DFT results

When a native tellurium interstitial (Teᵢ) in HgCd₂Te₃ (Cmc2₁) is calculated with HSE06, the transition level above valence band (+2/+1) is 0.28 eV, the transition level below conduction band (+2/+1) is 0.78 eV, the transition level above valence band (+1/0) is 0.33 eV and the transition level below conduction band (+1/0) is 0.73 eV.

When Tutton salt Tl₂Zn(SO₄)₂·6H₂O (0 0 1) (terminated by H (out of OH₂), with half a layer of H, OH (out of OH₂), 2 O, H, Tl, O, SH, O, O, H, ZnO₂, H, O, O, SH, O, Tl, H, 2 O, OH₂, 2 H, OH₂ and 2 O beneath, from the bulk band edges) is calculated with HSE06, the ionization potential is 7.39 eV.

When a random alloy of HgS0.738Te0.262 (P3221) is calculated with HSE06, the calculated band gap is 1.71 eV.

We ran r2SCAN with HSE06 band edges on a bismuth antisite on the oxygen site (Bi_O) in Y₃BiO₃ (C2/m) (4i site, fractional coordinates 0.06, 0, 0.19, growth regime where this defect forms most readily) (remark: further charges may be stable) and found that its formation energy with Fermi level in mid gap is 2.26 eV.

We ran r²SCAN on β-yttrium trialuminide (101̄1) (terminated by half a layer of YAl, with Y beneath) and found that its outer atoms move out from slab middle (Al) is -0.36 Å and its outer atoms move out from slab middle (Y) is -0.11 Å.

We ran r2SCAN+U on a statistically disordered mixed crystal of Ni₁.₈₃₃Zn₁.₁₆₇V₂O₈ (Cmce) and found that its energy of formation is -1.97 eV per atom.

We ran PBE0 on the calcium–copper complex (Ca_Al–Cuᵢ) in α-aluminum oxide (remark: Ca_Al–Cu_i(+3) may not be converged) and found that its transition level above valence band (+3/+2) is 0.62 eV.

When GdYO₃ (0 1 2) (Pnma) (YO-terminated, with O beneath) is calculated with r²SCAN, the moment within spheres of topmost atoms (Gd) is 6.76 μB.